DFT results

- wurtzite GaSb, uniaxially strained by -1.5% along [112̄0], zero transverse strain: PW91 E(ε) − E(0) 1.858 meV per atom, tension-positive uniaxial stress -1.381 GPa
- Hg₄SeTe₃ (space group P3m1, trigonal): PET-OMAD-S (machine-learned potential) V/N 33.2 Å³/atom
- In₂ScAlN₄ (space group R3m, rhombohedral): PBE electron effective mass 0.38 m_0
- YScO₃ (space group R3̄c, rhombohedral), same cell size and shape as BiScO₃: r2SCAN average nearest-neighbor distance 2.139 Å, Y-site bond length averaged over the 3 nearest neighbours 2.210 Å
- LiSbO₂ (space group P4mm, tetragonal), under uniaxial strain of -0.8% in the [110] direction: rev-vdW-DF2 lowest zone-centre optic mode frequency (negative when imaginary) 248.8 cm^-1
- In₃SbTe₆ (space group R3m, rhombohedral): r²SCAN+D3(BJ) average DOS within approximately ±0.2 eV of the Fermi level 0.196 states/eV per atom
- Ga₈TeSe₇ (space group P3m1, trigonal), -2.4% isotropic strain within the (0001) plane: PBE+D3(BJ) cell parameter a 3.728 Å, c lattice constant 32.47 Å, volumetric mass density 5.262 g/cm³, average nearest-neighbor distance 2.466 Å, minimum first-shell coordination distance d_min of Te 2.593 Å, maximum first-shell bond length around tellurium 2.593 Å
- Li₈FeO₅F (space group P6₃, hexagonal): PBE+U cell parameter a 5.597 Å, c lattice constant 10.88 Å